Calculated properties

Calculations on an In atom (bonded to 5 O and 1 H; to 6 O without the defect; 1.84 Å from the defect) at an O vacancy with one H 4.2 Å away (charge -1; as H on metal; the missing O was bonded to 1 In and 2 Ga; the metals nearest to the vacant site are Zn at 1.7 Å, In at 1.8 Å, In at 2.3 Å, In at 2.4 Å and Ga at 3.5 Å) in amorphous In-Ga-Zn oxide (In:Ga:Zn = 4:1:1) with r²SCAN (remark: such values missed their lab check, which had only other elements; a learned potential made the glass; metals trap two of the electrons, and in HSE06 such forms are almost never as stable as charge +1) yield a ¹¹⁵In quadrupolar coupling constant C_Q of -57 MHz and an asymmetry parameter η of the electric field gradient tensor of 0.74.
Calculations on an In atom (bonded to 5 O; 3.80 Å from the defect) at interstitial H (charge -1; as a hydroxyl; nearest metals Ga at 2.4 Å, In at 2.6 Å, In at 2.7 Å, In at 2.7 Å and In at 3.2 Å) in amorphous multicomponent oxide with In, Ga and Zn cations in a mole ratio of 10:1:1 with HSE06 on r²SCAN geometries (remark: such values missed their lab check, which had only other elements; a learned potential made the glass; metals trap two of the electrons, and in HSE06 such forms are almost never as stable as charge +1; includes a lasting rearrangement of the glass; the sign means little, as η is near 1) yield a ¹¹⁵In quadrupolar coupling constant C_Q of 213 MHz.
With LAK on r²SCAN geometries, we obtain for an In atom (bonded to 4 O at 2.04 to 2.12 Å) in amorphous multicomponent oxide with In, Ga and Zn cations in a mole ratio of 3:2:1 (pristine, quenched model 5) (remark: such values missed their lab check, which had only other elements; a learned potential made the glass) a ¹¹⁵In quadrupolar coupling constant C_Q of -238 MHz.
With r²SCAN, we obtain for an In atom (bonded to 5 O; 3.58 Å from the defect) at an O vacancy holding one H (charge +1; as H on metal; the missing O was bonded to 3 In; nearest metals In at 2.0 Å, In at 2.3 Å, In at 3.4 Å, In at 3.6 Å and In at 3.8 Å) in amorphous indium zinc oxide with an atomic In:Zn ratio of 2:1 (remark: such values missed their lab check, which had only other elements; a learned potential made the glass) a ¹¹⁵In quadrupolar coupling constant C_Q of -164 MHz and an asymmetry parameter η of the electric field gradient tensor of 0.44.